First-principles data

formula; space group; system; method; remark; result
U2PdC2; I4/mmm; -; MGGAC; -; "average DOS within approximately ±0.2 eV of the Fermi level 1.607 states/eV per atom; spin polarization ratio near the Fermi energy 79.72 %; largest atomic spin magnetic moment 1.560 μ_B"
Nb7Sn; I4/mmm; biaxial ε∥ = +1.2%, (110) plane; HSE06; -; average DOS within approximately ±0.2 eV of the Fermi level 0.967 states/eV per atom
SnSi4C3Ge2; Imm2; -; LAK; -; average DOS within approximately ±0.2 eV of the Fermi level 0.135 states/eV per atom
LaW2SiGeC; P4mm; -; vdW-DF2; -; average DOS within approximately ±0.2 eV of the Fermi level 0.462 states/eV per atom
TaSiC2; P-4m2; -; PBEsol; -; "average DOS within approximately ±0.2 eV of the Fermi level 0.510 states/eV per atom; mean Fermi speed 4.147 10⁵ m/s"
Zr8Nb; I4/mmm; -; HSE06; -; average DOS within approximately ±0.2 eV of the Fermi level 1.272 states/eV per atom
Zr3AlC; Pm-3m; biaxial ε∥ = -1%, (001) plane; N12; -; "average DOS within approximately ±0.2 eV of the Fermi level 0.418 states/eV per atom; strain energy per atom 4.302 meV per atom; mean biaxial stress (tension positive) -3.600 GPa"
Cs2CrClBr5; I4mm; -; r2SCAN; -; "average DOS within approximately ±0.2 eV of the Fermi level 0.946 states/eV per atom; spin polarization ratio near the Fermi energy 57.02 %; largest atomic spin magnetic moment 2.836 μ_B"
TiNbCo5Al; Pmm2; -; HSE06; -; average DOS within approximately ±0.2 eV of the Fermi level 0.327 states/eV per atom
Pd6NiBi; P4/mmm; -; r2SCAN; doubtful: the run may have ended in a false, metastable or unconverged electronic or spin state; "average DOS within approximately ±0.2 eV of the Fermi level 1.010 states/eV per atom; spin polarization ratio near the Fermi energy -49.98 %; largest atomic spin magnetic moment 1.178 μ_B"
WVSe4; Cmm2; -; rev-vdW-DF2; -; average DOS within approximately ±0.2 eV of the Fermi level 0.597 states/eV per atom
Mn2RuAuSb2; P-4m2; +3% [110] uniaxial strain; PBEsol+SOC; -; "average DOS within approximately ±0.2 eV of the Fermi level 0.505 states/eV per atom; largest atomic spin magnetic moment 3.578 μ_B; largest orbital moment magnitude on any atom 0.066 μ_B"
Y3C; R-3m; -; LAK; -; "average DOS within approximately ±0.2 eV of the Fermi level 1.111 states/eV per atom; mean Fermi speed 1.807 10⁵ m/s"
TiNbZrS3Se3; R3; -; r²SCAN+D3(BJ); -; average DOS within approximately ±0.2 eV of the Fermi level 0.475 states/eV per atom
Ga4Se3S2; C2/m; -; r2SCAN; -; average DOS within approximately ±0.2 eV of the Fermi level 0.188 states/eV per atom
BaPtZn3; Pm-3m; -; SG4; -; "average DOS within approximately ±0.2 eV of the Fermi level 0.494 states/eV per atom; Hill shear modulus 25.97 GPa; modulus of elasticity (Hill average) 69.48 GPa; elastic stiffness c11 187.5 GPa; elastic stiffness c12 13.27 GPa; elastic stiffness c44 7.87 GPa"
Sc5AsSe4; Immm; -; HSE06; -; average DOS within approximately ±0.2 eV of the Fermi level 0.435 states/eV per atom
CaInSn; P6_3/mmc; -; HISS; doubtful; average DOS within approximately ±0.2 eV of the Fermi level 0.259 states/eV per atom
Ru2PtPdNi4; Pmm2; -; PBEsol; -; average DOS within approximately ±0.2 eV of the Fermi level 1.720 states/eV per atom
SnZrS2Se2; C2/m; -; r²SCAN+rVV10; -; average DOS within approximately ±0.2 eV of the Fermi level 0.133 states/eV per atom
HfNiAgAl; F-43m; -; LDA; -; "average DOS within approximately ±0.2 eV of the Fermi level 0.444 states/eV per atom; mean Fermi speed 3.122 10⁵ m/s"
Ir5Zn3; Cmmm; -; r2SCAN; -; average DOS within approximately ±0.2 eV of the Fermi level 0.942 states/eV per atom
1T-titanium diselenide; -; +0.75% [11-20] uniaxial strain; LDA; -; "average DOS within approximately ±0.2 eV of the Fermi level 0.324 states/eV per atom; mean Fermi speed 4.071 10⁵ m/s; strain energy per atom 0.380 meV per atom; uniaxial stress σ (positive in tension) 0.836 GPa"
VZrPtS6; P3m1; -; rev-vdW-DF2; -; "average DOS within approximately ±0.2 eV of the Fermi level 0.297 states/eV per atom; spin polarization ratio near the Fermi energy 70.98 %; largest atomic spin magnetic moment 1.173 μ_B"